Formula, Space group, System, Functional, Remark, Result
gas-phase reaction MoCp2 + Si(OH)2(OSiH3)2 → MoH(OSi(OH)(OSiH3)2)Cp2, -, second reactant: a molecular model of a geminal silanol; surface modeled: silica, ωB97X-D3(BJ), -, reaction entropy change ΔS at 298 K and a pressure of 1 bar -230.6 J/(mol K); zero-point vibrational energy contribution to the heat of reaction 10.4 kJ/mol
amorphous In-Ga-Zn-O (In:Ga:Zn = 1:2:1), -, nearest metal to an H on metal at an O vacancy holding one H (charge -1; with two electrons trapped on metals), r²SCAN ΔSCF, "not checked against measurements; a learned potential made the glass; without the cell's charged background, about 0.2 eV higher per unit of positive charge; some sites may ionize in a larger cell; some sites aren't minima in HSE06; some sites include a lasting rearrangement of the glass; most sites are probably less stable than at charge +1", "mean Ga 2p core-level binding-energy shift over 15 Ga sites (relative to the Ga mean in the defect-free film) -0.24 eV; lowest Ga 2p binding energy shift among 15 Ga sites with respect to the Ga average in the defect-free film -0.77 eV; ΔBE(Ga 2p) relative to the Ga mean in the defect-free film (max of 15 Ga sites) 0.27 eV; ΔBE(Ga 2p) vs. the defect-free film's Ga mean, avg. of the 9 sites bonded to 3 O + 1 H -0.16 eV; ΔBE(Ga 2p) vs. the defect-free film's Ga mean, avg. of the 6 sites bonded to 4 O + 1 H -0.35 eV"
"SiH2CH3 on tetragonal MoSi2(112), Si-terminated, precovered with CO (9.7 nm⁻²)", -, lateral cell area: 1.24 nm², rev-vdW-DF2, the surface itself rearranges; an adsorbed state may be short-lived; the layer has a lower arrangement that the search missed; may include a further rebuilding of the surface, q_Bader(ads) 0.28 e; adsorbate-induced work function change -0.77 eV; highest harmonic wavenumber of the adsorbate 3072 cm-1
the reaction Ta(CH3)Cl2* → TaCl2* + CH3* on N-terminated ε-TaN(10-11), -, -, rev-vdW-DF2, this method missed its lab check, activation energy (E_a) relative to the adsorbed reactant state 0.72 eV
the reaction Si3H8* → SiH3SiHSiH3* + H* on Si-terminated Mo3Si(110) precovered with 8.9 Si per nm², -, 1.35 nm² cell, rev-vdW-DF2, "this method missed its lab check on clean surfaces' barriers; the barrier may be too low, as DFT didn't follow the whole path", activation energy (E_a) relative to the adsorbed reactant state 0.25 eV; reverse activation energy relative to the separately adsorbed products 1.22 eV; transition-state energy referenced to the vapour-phase reactant -0.34 eV
"hydroxylated monoclinic HfO2(-111), with 2.3 terminal OH and 2.3 bridging OH per nm²", -, "band of the twist of CH2 bonded to C and Ga (mixed with the rock of CH3 bonded to C; the lower in wavenumber of 2 such; one mode per cell) at the reacting site after the step O-H* + GaEt3 → O-GaEt2* + C2H6, 1.3 nm² cell", GGA-PBEsol, "not checked against measurements; the product may have lower forms; rough, from few k-points", "I_IR per cell (in-plane, x + y) 2.4 km/mol"
amorphous In-Ga-Zn-O (In:Ga:Zn = 2:1:3), -, "Zn atom (bonded to 4 O; 3.33 Å from the defect) at an O vacancy (charge 0; the missing O was bonded to 1 In and 2 Zn; nearest metals Zn at 1.2 Å, In at 1.8 Å, Zn at 2.5 Å, Zn at 3.3 Å and Zn at 3.3 Å)", r2SCAN meta-GGA, not checked against measurements; a learned potential made the glass; with the core hole its sign may differ, "ΔE_B(Zn 1s, initial state) with respect to the pristine-film Zn average 0.39 eV; change in the atom's initial-state Zn 1s binding energy on introducing the defect 0.08 eV"
the aqueous half-reaction [Ru(C10H12N2O8)(H2O)]⁻ + e⁻ ⇌ [Ru(C10H12N2O8)(H2O)]²⁻, -, "ligand, in any protonation state: ethylenediaminetetraacetate", ωB97M-V/SMD//B3LYP-D4 with no outer waters and a literature proton hydration energy, this method missed its lab check; the method's mean absolute error on like measurements is 0.49 V, standard potential E° vs. SHE -0.10 V
ZrB2, P6/mmm, Si migration by the interstitial mechanism, r2SCAN meta-GGA, not checked against measurements; a lower path may be missing, E_m in the (001) plane 4.40 eV
reaction Pt(acac)2(g) + 6 HCOOH(g) → Pt(s) + 16 CO(g) + 13 H2(g), -, acac: acetylacetonate, optB88-vdW//rev-vdW-DF2, "this method missed its lab check, putting depositions too far uphill", "reaction energy from total electronic energies 18.76 eV; free energy change of the reaction at 200 °C, 1 bar of each gas 0.56 eV; free energy change of the reaction at 300 °C, 1 bar of each gas -2.51 eV; free energy change of the reaction at 400 °C, 1 bar of each gas -5.58 eV"
N on O's site near the interface of amorphous Al2O3 on amorphous InGaZn4O7, -, "0.3 Å into the amorphous Al2O3 from interface 1, at a site bonded to 1 Al + 1 Ga + 2 Zn", HSE06 hybrid DFT, one site in one model; a metastable level; includes a wider rearrangement of the stack; not converged with the cell's size; this method missed its lab check; includes rebonding, ΔQ (+4/+3) 22.4 amu^½ Å
non-crystalline Ga-Zn oxide of metal composition Ga:Zn = 1:5, -, "O atom (bonded to 1 Ga and 2 Zn; 3.18 Å from the defect) at an O vacancy holding one H (charge -1; as H on metal; the missing O was bonded to 5 Zn; nearest metals Zn at 2.0 Å, Zn at 2.0 Å, Zn at 2.2 Å, Zn at 2.4 Å and Zn at 2.5 Å)", r2SCAN meta-GGA, "not checked against measurements; a learned potential made the glass; it may ionize in a larger cell; metals trap two of the electrons, and in HSE06 such forms are almost never as stable as charge +1; without the cell's charged background, about 0.2 eV higher per unit of positive charge; with the core hole its sign may differ", "ΔE_B(O 1s, initial state) with respect to the pristine-film O average -0.24 eV; change in the atom's initial-state O 1s binding energy on introducing the defect 0.02 eV"
non-crystalline Ga-Zn oxide of metal composition Ga:Zn = 5:1, -, "O atom (bonded to 3 Ga and 1 Zn; to 3 Ga without the defect; 2.32 Å from the defect) at an O vacancy (charge +2; the missing O was bonded to 2 Ga and 1 Zn; nearest metals Ga at 1.8 Å, Zn at 2.4 Å, Ga at 2.5 Å, Ga at 3.2 Å and Ga at 3.5 Å)", r2SCAN meta-GGA, "not checked against measurements; a learned potential made the glass; without the cell's charged background, about 0.2 eV higher per unit of positive charge; with the core hole its sign may differ", "ΔE_B(O 1s, initial state) with respect to the pristine-film O average 1.04 eV; change in the atom's initial-state O 1s binding energy on introducing the defect 0.39 eV"
tetragonal rutile SnO2, -, "Sn-site Ga, charge state +1, free-carrier scattering neglected, directionally averaged", r²SCAN + T-matrix and Boltzmann transport, this method missed its lab check on dopants that give free carriers; the defect's scattering is probably a little low, "lattice heat conductivity for 1 × 10¹⁷ defects per cubic centimetre at room temperature 47.1 W/mK; κ_ph (T = 300 K, n_def = 1 × 10¹⁸ cm⁻³) 46.8 W/mK; lattice thermal conductivity at room temperature for a defect concentration of 1 × 10¹⁹ cm⁻³ 44.2 W/mK; 300 K lattice thermal conductivity at a defect density of 1E20 cm-3 31.4 W/mK; lattice thermal conductivity at room temperature for a defect concentration of 1 × 10²¹ cm⁻³ 13.4 W/mK"
rock salt MgO, -, "complex of a Mg monovacancy and Mg-site Sc, charge 0, spin 1/2, about Cs symmetry, nucleus: O with 6 Mg at 2.08 to 2.14 Å, 2.94 Å from the atom with the most spin, mean of 2 alike", PBEsol on HSE06 geometries, "HSE06, which gave the structure, may spread the hole too far", ¹⁷O isotropic hyperfine coupling constant -1.15 MHz; anisotropic part b of the ¹⁷O hyperfine interaction (A∥ = a_iso + 2b) -5.91 MHz; ¹⁷O quadrupole coupling constant -0.70 MHz; Voronoi atomic spin population ρ 0.037 electrons
zinc blende InP, F-43m, "complex of P-site O and In-site Mg, lowest-energy configuration for each charge state", DD-r²SCAN, -, "defect relaxation volume for q = 0 -26.5 Å³; rate of change of formation energy with (001) in-plane biaxial tensile strain at charge 0 107 meV/%; strain sensitivity of the defect formation energy under [110] uniaxial tensile stress, signed minimum over orientations (q = 0) 52 meV/%; strain sensitivity of the defect formation energy under [110] uniaxial tensile stress, signed maximum over orientations (q = 0) 54 meV/%"
reaction SiH2I2* → SiHI2* + H* on Si-terminated PtSi(011) (axes b < a < c) precovered with 3.8 CH2CHCH2 per nm², -, lateral cell area: 1.58 nm², RPBE//rev-vdW-DF2, "the barrier may be too high, as the path starts above the reactants' lowest state; the layer rearranges into a higher form than its reference, and a lower one may exist; it binds differently on the clean surface", ΔE_TS relative to the clean surface (gas-phase reference for both) 0.98 eV
single H-for-Ti substitution in the uppermost atomic plane of Ti(0001), -, "H at the side of the vacancy, vacancy formation included", RPBE on rescaled rev-vdW-DF2 geometries, "the same calculation in rev-vdW-DF2 missed its lab check on pure metals; magnetic, but relaxed without spin; metastable, as the impurity lies lower away from the site", "defect formation energy of substitutional H at Ti site, referenced to gaseous ½ H2 and elemental solid Ti 0.15 eV; solute segregation energy (zero at the corresponding site 4.5 Å deep, negative where this site is more stable) -1.32 eV"
"Y,Gd-codoped polar orthorhombic (Pca2_1) HfO2 with Y on 6.25% and Gd on 6.25% of the cation sites and compensating vacancies on 3.12% of the O sites", -, "zero external stress, single Hf28Y2Gd2O62 SQS cell, concerted ferroelectric switching via tetragonal geometry", GGA-PBEsol, the same calculation in r2SCAN+rVV10 missed its lab check; real films switch at far lower fields, "E_c (intrinsic, max. path slope, forward) 8.8 MV/cm; homogeneous-switching coercive field from the path's steepest slope, backward 2.7 MV/cm"
clean Rh(111), -, "ordered monolayer of the amine C10H6F17N (R-NH2 → RNH2*, R = 1H,1H,2H,2H-perfluorodecyl)", BEEF-vdW on rev-vdW-DF2 geometries, "not checked against measurements; a small difference, which magnifies errors", ΔE_rxn per additional molecule for a coverage change from 2.30 to 2.68 nm⁻² (exothermic if negative) -2.1 eV; ΔE_rxn per additional molecule for a coverage change from 2.68 to 3.22 nm⁻² (exothermic if negative) -1.0 eV
non-crystalline In-Zn oxide of metal composition In:Zn = 1:3, -, "Zn atom (bonded to 4 O; 2.24 Å from the defect) at interstitial H (charge -1; as a hydroxyl; nearest metals Zn at 2.2 Å, Zn at 2.4 Å, Zn at 2.5 Å, Zn at 2.5 Å and Zn at 2.6 Å)", r2SCAN meta-GGA, "such values missed their lab check; a learned potential made the glass; it may ionize in a larger cell; metals trap two of the electrons, and in HSE06 such forms are almost never as stable as charge +1", ⁶⁷Zn C_Q 38.1 MHz; η (EFG) 0.28
monoclinic ZrO2, P21/c, "Nb on Zr's site next to interstitial F, charge -2, spin 1, about C1 symmetry, nucleus: F with 3 Zr at 2.20 to 2.40 Å and 5 O at 2.30 to 2.53 Å, part of the defect, 3.28 Å from the atom with the most spin", HSE06 hybrid DFT, in a test radical the isotropic part was over 25% off the all-electron value, principal fluorine-19 hyperfine coupling closest to zero -0.66 MHz; intermediate-magnitude principal value of the ¹⁹F hyperfine tensor -1.46 MHz; largest-magnitude principal value of the ¹⁹F hyperfine tensor 7.07 MHz; core-polarisation correction to a_iso(¹⁹F) -1.00 MHz
reaction Sc(Me-amd)3* → Sc(Me-amd)2* + Me-amd* on Al/Sc-terminated Al3Sc(111) precovered with 2.5 CH3CH(CH2)CH3 per nm², -, "2.03 nm² cell, Me-amd: N,N'-dimethylacetamidinate", RPBE//rev-vdW-DF2, -, transition-state energy referenced to the vapour-phase reactant 3.51 eV; ΔE_TS relative to the clean surface (gas-phase reference for both) 3.13 eV
"Mn/Au(111) (single adatom, 1.5% biaxial compression)", -, -, transition-state theory on PBEsol with r²SCAN+rVV10's prefactor, "not checked against measurements; only a scale, as the barrier is under 3 kT", "rate constant k_hop(100 °C) per path, easiest direction 1.8e+11 s⁻¹; rate constant k_hop(250 °C) per path, easiest direction 3.8e+11 s⁻¹; rate constant k_hop(400 °C) per path, easiest direction 5.6e+11 s⁻¹"
amorphous In-Ga-Zn-O (In:Ga:Zn = 10:1:1), -, "O atom (neighbours Ga at 1.81 Å (which has 4 O), Zn at 1.88 Å (4 O), In at 2.15 Å (5 O); 3.6 Å from the defect) at an O vacancy (charge 0; the missing O was bonded to 2 In and 1 Ga; nearest metals In at 1.7 Å, Ga at 1.8 Å, In at 2.6 Å, Zn at 3.7 Å and Ga at 3.8 Å), broadening of 1 eV, energy axis shifted so the ZnO peak matches experiment", r²SCAN with a full core hole, such values missed their lab check; a learned potential made the glass, "O K-edge absorption onset at a cross section of 0.25 Mb 532.14 eV; O K-edge XAS centroid (528–548 eV) 538.71 eV; E_peak (O K-edge XAS, peak 1 of 3) 533.9 eV; hν at the 2nd of 3 O K-edge absorption maxima 538.7 eV; E_peak (O K-edge absorption, peak 3 of 3) 543.0 eV"
α-Al2O3, R-3c, "interstitial Ni atom, μ_tot(q = 0) = 0 μB, μ_tot(q = -1) = 1 μB", DD-r²SCAN, one charge is never the lowest (negative U); such values missed their lab check, "Franck-Condon photoionization energy for electron release from charge -1 2.87 eV; vertical optical emission energy, defect to valence band, charge -1 before capture 7.27 eV"
zinc blende GaAs, -, "complex of an interstitial H atom and As-site N, total spin moment of 1 μB in the 0 charge state and 0 μB in the -1 charge state, with a metastable structure in the 0 charge state", r2SCAN meta-GGA, such values missed their lab check, energy released on relaxing charge state -1 from the equilibrium geometry of charge state 0 to its own 0.70 eV
amorphous In-Ga-Zn-O (In:Ga:Zn = 3:1:1), -, "O atom (bonded to 3 In and 1 Ga at 1.94 to 2.41 Å), melt-quench model no. 8, without defects", LAK on r²SCAN geometries, "such values missed their lab check; a learned potential made the glass; the sign means little, as η is near 1", ¹⁷O quadrupole coupling constant (C_Q) 1.67 MHz
gas-phase dissociative electron attachment e⁻ + Se(NH2)(NHtBu) → Se(NHtBu)⁻ + NH2, -, -, CCSD(T)//ωB97X-D3(BJ), not checked against measurements, thermochemical threshold at 0 K 0.78 eV
an O vacancy in amorphous In-Ga-Sn oxide (In:Ga:Sn = 4:1:1), -, "22 sampled sites that can trap electrons, Fermi level at the conduction band minimum", HSE06 hybrid DFT, a learned potential made the glass; not checked against measurements, fraction of sites with stable charge state +2 86 %; fraction of sites with stable charge state 0 14 %
"(0001) face of wurtzite-structure ZnO after hydroxylation, carrying 5.6 OH bridges per nm²", -, "O atom (bonded to C; 4.7 Å above the adsorbate-free surface's top heavy atom) of intact adsorbed Mo(CO)6, adsorbate coverage of 0.92 per nm²", r²SCAN ΔSCF on r²SCAN+rVV10 geometries, not checked against measurements; the slab has an unscreened polarization field; a bond of the surface opens, core-level O 1s binding-energy shift relative to O bonded to C in gaseous hexacarbonylmolybdenum -4.01 eV; initial-state part of the O 1s shift (relative to O bonded to C in gaseous hexacarbonylmolybdenum) -2.83 eV; final-state (screening) part of the O 1s shift (relative to O bonded to C in gaseous hexacarbonylmolybdenum) -1.18 eV
Ga vacancy with added 2 H near the interface of pseudomorphic Al0.25Ga0.75N on GaN(0001), -, "4.2 Å into the Al0.25Ga0.75N from interface 1, the Ga face, (0001), of GaN against Al0.25Ga0.75N", HSE06 hybrid DFT, one site in one model; this method missed its lab check, "isotropic HFCC (14N) of the atom with the largest spin population, charge state 0 30.5 MHz"